Computed values

[PBEsol] Lu6WS12 (R-3): hole effective mass (harmonic mean over directions) = 0.447 m0, elastic stiffness c11 = 96.07 GPa, elastic stiffness c12 = 75.04 GPa, elastic stiffness c13 = 44.98 GPa, elastic stiffness c33 = 106.9 GPa
[r²SCAN] H2Sb2ZrO6 (P-3m1, No. 164): electron effective mass = 0.60 m0
[PET-OMAD-S (machine-learned potential)] Pt5Tl (Cmmm): compression modulus = 221 GPa
[HSE06] PtPd2Al (P4/mmm), on the lattice of PtPd2In: softest optical mode frequency at q = 0 (negative if unstable) = 48.48 1/cm
[HSE06+D3] Mo2WSe6 (Cm, No. 8), at 1.5 GPa: theoretical lowest direct band-gap energy E_dir = 1.639 eV
[r²SCAN] Pb2SSe (I41/amd, No. 141), at 1 GPa: softest optical mode frequency at q = 0 (negative if unstable) = 14.73 1/cm
[HSE06] In3GaSb4 (P-4m2, No. 115): elastic Debye temperature θD = 220.0 K
[PET-MAD-S 1.6 (machine-learned potential)] Ca3AlN3 (P4/mmm, No. 123): volume = 16.2 Å³/atom
[PBEsol] BeZnTe2 (I-42d, No. 122): heat of formation = -0.37 eV atom⁻¹
[LDA] Li2BaTiO4 (I-42m, No. 121), -0.75% uniaxial strain along [001]: E(ε) − E(0) = 0.297 meV per atom, stress along the uniaxial loading direction (positive for tension) = -0.900 GPa
[LDA] YScIn6 (P4/mmm, No. 123): volume = 22.5 Å³/atom
[GLLB-SC] strontium hafnium oxide (Cmcm, No. 63): theoretical band-gap energy = 7.08 eV; vs expt.: SrHfO3 (cubic perovskite, Pm-3m): band gap = 6.1 eV
[r2SCAN+SOC] LuTiSi (P4/nmm, No. 129): heat of formation = -0.73 eV atom⁻¹
[r²SCAN] Hf2Si2TeSe (P4mm, No. 99): DOS within ~0.2 eV of EF = 0.165 states/eV per atom, G_VRH = 45.72 GPa, Young's modulus E in the Hill approximation = 105.6 GPa, elastic stiffness c11 = 217.1 GPa, elastic stiffness c12 = 42.04 GPa, elastic stiffness c13 = 25.66 GPa
[r²SCAN] Rb2NaTa3O9 (P-3m1, No. 164) (remark: without LO-TO splitting): maximum zone-center phonon frequency (no LO-TO splitting) = 895 1/cm
[PBEsol] Sr3VAsO8 (R3m, No. 160) (remark: without LO-TO splitting): maximum zone-center phonon frequency (no LO-TO splitting) = 885 1/cm